First-principles data

| compound | symmetry | method | result |
|---|---|---|---|
| SiSe (silicon monoselenide) | Cmcm, #63 | r2SCAN+D4 | bulk modulus B0 29 GPa |
| TiP-type HfAs(20-21) slab | - | r2SCAN meta-GGA | E_surf 1.3 J/m2 |